First-principles data

Compound  Symmetry  System  Theory  Remark  Result
Ta₅Te₄  I4/m, #87  -  MS1  -  density of states within about 0.4 eV of the Fermi level 0.562 states/eV per atom
rock-salt tin monoarsenide (110)  -  16.2 Å film  WC  doubtful: it includes the strain energy of another functional's geometry  surface energy 0.64 J/m2
stannite Ag₂CdGeSe₄ (100)  I-42m, #121  5.9 Å film  HISS+SOC  -  ionization potential 6.43 eV
Pd₆NiAl₂  -  thin (001)-oriented layer, about 12 Å thick ({110} on the underlying tetragonal axes)  HSE06  -  density of states within about 0.2 eV of the Fermi level 0.326 states/eV per atom
TiNbWN₃  P-6, #174  -  BEEF-vdW  -  density of states within about 0.4 eV of the Fermi level 0.086 states/eV per atom
In₅P₃As₂ (100)  C2, #5  9.4 Å film  PBEsol  -  electron affinity 3.91 eV
Co4PtNi8  C2/m  -  SevenNet-0 (machine-learned potential)  -  shear modulus (Hill average) 69.97 GPa; Young's modulus (Hill average) 190.9 GPa; Poisson's ratio (Hill average) 0.364; longitudinal speed of sound in a polycrystal 5.669 km/s; transverse speed of sound in a polycrystal 2.622 km/s; elastic Debye temperature 391.9 K
Hf2Zr2Se5Te3  P3m1  neutral Hf-on-Zr antisite (site 1 of 2), 36-atom cell, from the pure elements  rMS-RPBEl  doubtful: it includes the strain energy of another functional's geometry  formation energy 0.18 eV
sodium aurate (100)  Cmcm, #63  5.4 Å film  HSE06  -  mean distance to the nearest neighbour 2.066 Å; distance between the film's outermost nuclei 3.676 Å; shortest distance between two atoms 1.982 Å
Pt₃Ni₂Au (110)  P4/mmm, #123  3.9 Å film  v2-sregTM  -  density of states within about 0.2 eV of the Fermi level 1.077 states/eV per atom; spin polarisation near the Fermi level -54.66 %; largest spin moment on one atom 0.978 μB
Ca2RuIr3Si4  P-4m2  -  LDA  -  density of states within about 0.4 eV of the Fermi level 0.462 states/eV per atom
AuAg₂GeSe₄  I-4, #82  -  optB88-vdW  -  density of states within about 0.4 eV of the Fermi level 0.506 states/eV per atom
Hg₅Zn₃Te₈  P1, #1  substitutional cadmium impurity at the zinc site (CdZn) (site 2 of 3), 1 in 6  LDA  doubtful: it includes the strain energy of another functional's geometry  substitution energy 0.02 eV
silver(I) tricyanomethanide  Ima2, #46  substitutional gold impurity at the silver site (AuAg), 1 in 6  HSE06+D3(BJ)  doubtful: it includes the strain energy of another functional's geometry  substitution energy 0.74 eV
Ba6IrPtAu2  R3  Hg substituting for Au (site 2 of 2), 25% Hg  r²SCAN  -  lattice constant a 8.088 Å; lattice constant c 21.79 Å; mean distance from the doped site to its 6 nearest neighbours 3.495 Å; change in volume per atom 1.188 %
Pd₃CuGa₂ (010)  Ibam, #72  13.1 Å film  HSE06  -  theoretical band gap 0.00 eV
ZrAg₂In (110)  Fm-3m, #225  4.7 Å film  BEEF-vdW  doubtful: it includes the strain energy of another functional's geometry  surface energy 0.92 J/m2
InGa3Se3S  Pm  sheet, 1 layer  PBEsol+D3(BJ)  -  ionization potential 5.95 eV
BaZrO3  R-3c  (10-10) surface, 3.4 Å film  HSE06  -  mean distance to the nearest neighbour 2.037 Å; distance between the film's outermost nuclei 3.978 Å; shortest distance between two atoms 1.864 Å
Zr₂TiSnTe₈  P2/m, #10  ultrathin sheet, 1 layer  rVV10  -  cleavage energy 0.43 J/m2
Al₅NAs₃Sb  Cm, #8  substitutional tellurium impurity at the arsenic site (TeAs) (site 1 of 3), 1 in 18  PBEsol  -  theoretical gap between filled and empty levels 0.000 eV
Ca₂PdAu (110)  Fm-3m, #225  7.5 Å film  HSE06  -  theoretical band gap 0.00 eV
Y₃AsP₂O₁₂  C222, #21  -  r²SCAN  -  volume 21.2 Å³/atom
Ni4Al  I4/m  -  PET-OMat-S (machine-learned potential)  -  bulk modulus 187 GPa